SbBiSeTe2 (space group R3m, rhombohedral), two-dimensional (2D) nanosheet, 3 monolayers / PBE+D3(BJ) / cleavage energy: 0.45 J/m²
CdCl2-type cobaltous chloride, two-dimensional (2D) nanosheet, 1-layer slab / rev-vdW-DF2 / cleavage energy: 0.24 J/m²
ZrMo3Se3Te5 (space group Pm), sheet, 2 layers / PBE+D3(BJ) / cleavage energy: 0.63 J/m²
W3S3TeSe2 (space group Cm, monoclinic), two-dimensional (2D) nanosheet, 2 monolayers / r2SCAN+D3(BJ) / cleavage energy: 0.54 J/m²